1. Fe6BSi2 [P31m, trigonal], Vac_{Fe} (q = 0) defect (13-fold site), 27-atom host supercell, chemical potentials taken from the elemental phases: MACE-MPA-0 (machine-learned potential) formation enthalpy 1.12 eV
2. Ta2NbMoCo12 [C2], neutral Co vacancy (site 3 of 6), 32-atom cell, from the pure elements: DFT (r2SCAN) formation enthalpy 1.87 eV
3. Sr2Zn4AlGe3 [P-4m2, tetragonal], Vac_{Zn} (q = 0) defect (site 1 of 3), 30-atom host supercell, chemical potentials taken from the elemental phases: DFT-PBEsol formation enthalpy 0.94 eV
4. Sr2RuPt3Ge4 [P-4m2], neutral Sr-on-Pt antisite (5-fold site), 30-atom cell, from the pure elements: DFT (r2SCAN) formation enthalpy 3.57 eV
5. Pt2GeSi2 [P-1, triclinic], Vac_{Pt} (q = 0) defect (9-fold site), 30-atom host supercell, chemical potentials taken from the elemental phases: DFT-PBEsol formation enthalpy 2.60 eV
6. Y4AuGaO [P21/m, monoclinic], Ga_{Y} (q = 0) defect (next to 1 O), 28-atom host supercell, chemical potentials taken from the elemental phases: DFT (r2SCAN) formation enthalpy 1.34 eV
7. Ti2Co [I4/mcm], neutral Ti-on-Co antisite, 24-atom cell, Co-rich: hybrid DFT (HSE06) (remark: doubtful: it includes the strain energy of another functional's geometry) formation enthalpy 1.80 eV
8. Ba2AgCuTe2F2 [P-4m2, tetragonal], Vac_{F} (q = 0) defect (site 2 of 2), 32-atom host supercell, chemical potentials taken from the elemental phases: SevenNet-l3i5 (machine-learned potential) formation enthalpy 5.16 eV
9. BiSF [P63mc, hexagonal], Vac_{F} (q = 0) defect, 24-atom host supercell, chemical potentials taken from the elemental phases: SevenNet-0 (machine-learned potential) formation enthalpy 3.41 eV
10. CuAsO2, neutral O vacancy in a sheet, 32-atom cell, from the pure elements: DFT-PBEsol formation enthalpy 3.45 eV
11. BaLa3Ag4 [P4/mmm, tetragonal], La_{Ba} (q = 0) defect, 32-atom host supercell, chemical potentials taken from the elemental phases: r2SCAN+SOC formation enthalpy -0.32 eV
12. MgZn2Se3 [I-4m2, tetragonal], Vac_{Mg} (q = 0) defect, 30-atom host supercell, chemical potentials taken from the elemental phases: DFT (r2SCAN) formation enthalpy 5.14 eV
13. CsCdCl2Br [P4/mmm], neutral Br vacancy, 40-atom cell, from the pure elements: DFT (r2SCAN) (remark: doubtful) formation enthalpy 2.87 eV
14. SrCo4O8 [R-3m, rhombohedral], Co_{i} (q = 0) defect, 26-atom host supercell, chemical potentials taken from the elemental phases: r2SCAN+rVV10 (remark: doubtful: it includes the strain energy of another functional's geometry) formation enthalpy -0.53 eV
15. LaAl2Si2 [P-3m1, trigonal], Vac_{La} (q = 0) defect, 45-atom host supercell, chemical potentials taken from the elemental phases: hybrid DFT (HSE06) (remark: doubtful: it includes the strain energy of another functional's geometry) formation enthalpy 3.56 eV
16. Ni4AlGe [Pmc21, orthorhombic], Vac_{Ge} (q = 0) defect, 24-atom host supercell, chemical potentials taken from the elemental phases: DFT-PBEsol formation enthalpy 2.75 eV